Q: What does r2SCAN meta-GGA give for η-Nb3Fe3N (Fd-3m)?
A: The ΔH_f is -0.48 eV per atom.

Q: What does r²SCAN+rVV10 give for TlBaF5 (C2/c, no. 15)?
A: The ΔH_f is -3.06 eV per atom.

Q: What does r2SCAN meta-GGA give for YGeO3 (P-31m)?
A: The ΔH_f is -2.66 eV per atom.

Task: estimate the r2SCAN meta-GGA result for KCaGd2Y3O5Cl6 (Cm, no. 8).
Answer: ΔH_f -3.08 eV per atom